{"formula": "SrSn2As2", "sg": "R-3m, No. 166", "case": "conduction electrons", "xc": "HSE06 + SOC", "largest ratio of power factor to scattering time at 300 K [×10¹⁰ W/(m K² s)]": 24, "largest ratio of power factor to scattering time at 600 K [×10¹⁰ W/(m K² s)]": 53, "largest ratio of power factor to scattering time at 900 K [×10¹⁰ W/(m K² s)]": 83}
{"formula": "HgZnSe2", "sg": "P-4m2, No. 115", "case": "conduction electrons", "xc": "r2SCAN + SOC", "remark": "The undoped crystal's own electrons and holes change the coefficient by 10 μV/K or more up to 10¹⁸ per cm³ at 600 K and up to 10¹⁸ at 900 K, and the second set's often at heavier doping and lower temperature too. Those values hang on the gap, and on giving electrons and holes the same relaxation time. r2SCAN usually makes a gap too narrow. HSE06 gives these bands a gap of 0.79 eV", "largest ratio of power factor to scattering time at 300 K [×10¹⁰ W/(m K² s)]": 0.81, "largest ratio of power factor to scattering time at 600 K [×10¹⁰ W/(m K² s)]": 2.3, "largest ratio of power factor to scattering time at 900 K [×10¹⁰ W/(m K² s)]": 4.4}
{"formula": "AgBi2S3Cl", "sg": "P21/m", "case": "electrons", "xc": "r2SCAN + SOC", "remark": "The undoped crystal's own electrons and holes change the coefficient by 10 μV/K or more up to 10¹⁹ per cm³ at 900 K, and the second set's often at heavier doping and lower temperature too. Those values hang on the gap, and on giving electrons and holes the same relaxation time. r2SCAN usually makes a gap too narrow. HSE06 gives these bands a gap of 1.16 eV", "largest ratio of power factor to scattering time at 300 K with a thermopower of at least 100 μV/K in magnitude [×10¹⁰ W/(m K² s)]": 3.7}
{"formula": "Cu2ZrSeS2", "sg": "C2/m, No. 12", "case": "holes", "xc": "r2SCAN + SOC", "remark": "The undoped crystal's own electrons and holes change the coefficient by 10 μV/K or more up to 10¹⁸ per cm³ at 600 K and up to 10¹⁹ at 900 K, and the second set's often at heavier doping and lower temperature too. Those values hang on the gap, and on giving electrons and holes the same relaxation time. r2SCAN usually makes a gap too narrow. HSE06 gives these bands a gap of 1.23 eV", "largest ratio of power factor to scattering time at 300 K with a thermopower of at least 100 μV/K in magnitude [×10¹⁰ W/(m K² s)]": 4.8}
{"formula": "MgBe2N2", "sg": "P-3m1, No. 164", "case": "conduction electrons", "xc": "r2SCAN + SOC", "largest ratio of power factor to scattering time at 300 K [×10¹⁰ W/(m K² s)]": 17, "largest ratio of power factor to scattering time at 600 K [×10¹⁰ W/(m K² s)]": 41, "largest ratio of power factor to scattering time at 900 K [×10¹⁰ W/(m K² s)]": 69}
{"formula": "Mg2Si2As3P", "sg": "C2, No. 5", "case": "holes", "xc": "HSE06 + SOC", "largest ratio of power factor to scattering time at 300 K with a thermopower of at least 100 μV/K in magnitude [×10¹⁰ W/(m K² s)]": 11}
{"formula": "tetragonal CsAgCl2", "case": "holes", "xc": "HSE06 + SOC", "largest ratio of power factor to scattering time at 300 K [×10¹⁰ W/(m K² s)]": 16, "largest ratio of power factor to scattering time at 600 K [×10¹⁰ W/(m K² s)]": 31, "largest ratio of power factor to scattering time at 900 K [×10¹⁰ W/(m K² s)]": 44}
{"formula": "RhAs3", "sg": "Im-3", "case": "holes", "xc": "HSE06 + SOC", "largest ratio of power factor to scattering time at 300 K [×10¹⁰ W/(m K² s)]": 0.65, "largest ratio of power factor to scattering time at 600 K [×10¹⁰ W/(m K² s)]": 2.5, "largest ratio of power factor to scattering time at 900 K [×10¹⁰ W/(m K² s)]": 5.0}